We ran hybrid DFT (HSE06) on Pd₃Co (space group P4/nmm) (remark: doubtful) and found that its maximum local spin moment is 2.278 Bohr magnetons. Experimentally, Pd3Co (phase not stated) has an ordered moment of 1.92 μB (for Co, neutron diffraction). When Ni₂Fe₃Mn₂ (space group I4mm) is calculated with MEAM (force field), the compression modulus is 164 GPa. We ran TM on Zr₃Sr₄O₁₀ (space group I4/mmm) (+3% axial strain along [100] at fixed cross-section) and found that its reciprocal of the direction-averaged inverse hole effective mass is 1.498 mₑ. We ran MACE-MPA-0 (machine-learned potential) on ordered Sn₀.₇₅Ge₀.₂₅O₂ (space group Immm) ((001) biaxial strain, ε = -2.4%) and found that its volume is 11.4 Å3/atom. We ran PBEsol+D3(BJ) on Ga₃B₂SbN₃As₃ (space group P31m) and found that its calculated energy band gap is 0.00 eV. When Fe4Al (space group I4/m) is calculated with PET-OMat-S (machine-learned potential) (remark: without LO-TO splitting), the top zone-centre optical mode is 341 cm-1. When ScSiSe₃ (space group R3̄) ((0001) in-plane biaxial strain of +4.5%, no out-of-plane cell relaxation) is calculated with HSE06+D3, the calculated energy band gap is 2.19 eV. When RhGa2 (space group Fm-3m) is calculated with DFT (LDA), the near-Fermi-level density of states (DOS, window half-width ≈ 0.2 eV) is 0.472 states/eV per atom, the mean Fermi velocity ⟨v_F⟩ is 8.416 10⁵ m/s, the Hill-averaged shear modulus G_H is 22.84 GPa, the Hill-averaged Young's modulus is 64.94 GPa, the elastic modulus C11 is 160.5 GPa and the elastic modulus C12 is 126.5 GPa.